H-decorated B_Si near the interface of SiO2 on Si(001), interface model 2, in the silicon, 2.8 Å away from interface 1 / HISS (remark: one site in one model; includes a wider rearrangement of the stack; not checked against measurements) / passivation energy relative to H2 molecules (negative if exothermic) with the Fermi level at Si midgap 0.21 eV
near-interface C dangling bond (three C–Si back bonds) in model 4 of polar-face 4H-SiC/SiO2 after H addition, 0.9 Å deep in 4H-SiC, interface 2, C-face (000-1) 4H-SiC/SiO2 / r2SCAN (remark: one site in one model; a lower structure may be missing; the same calculation in HSE06 missed its lab check) / energy of the passivation reaction with atoms taken from or returned to H2 molecules, for a Fermi level in the middle of the 4H-SiC band gap (negative when exothermic) -1.92 eV